Simulation summary

crystal	space group	system	method	remark	result
SnMn2MgO6	R3	-	r2SCAN+U+rVV10	-	calculated least direct gap 0.84 eV; calculated band gap with spin-orbit coupling 0.74 eV
Ca9Ba17NaO27	Cm	-	PBE0	the magnetic order is undecided	largest atomic moment 0.32 μB; magnetisation 0.01 T
TlNi2S2	I4/mmm	-	DFT (r2SCAN)	-	formation energy -0.4 eV per atom
Ga2TeS2	I4_1md	-	hybrid DFT (HSE06)	-	calculated least direct gap 3.14 eV
NiTa4B	P4/nbm	(221)-oriented surface, no spin	DFT (r2SCAN)	-	work function 4.1 eV
wurtzite-derived MoZn3N4	-	-	r2SCANh	-	net magnetic moment 0.0 μB per atom
BeCu2SiS4	I-4	-	r2SCAN+rVV10	-	bulk modulus 97 GPa
Pt2Ta	Cmcm	(010)-oriented surface	DFT (r2SCAN)	-	work function 5.0 eV
GdNa3I3Br3	R3	-	r2SCAN+rVV10	the magnetic order is undecided	largest atomic moment 6.98 μB; magnetisation 0.24 T; lead of parallel spins over the best other order 0.0 meV per magnetic atom
CdAuSm	P-62m	-	DFT (r2SCAN)	-	formation energy -0.7 eV per atom
half-Heusler NiYSb	-	(110)-oriented surface, no spin	r2SCAN+rVV10	-	surface energy 1.6 J/m²
VO	Pmmn	(010)-oriented surface	the study of adsorption in HSE06+D4 (starting from r2SCAN's structures)	-	adsorption energy of CO by HSE06+D4 -1.24 eV; adsorption energy of H2O by HSE06+D4 -0.70 eV; adsorption energy of CO less that of H2O by HSE06+D4 -0.54 eV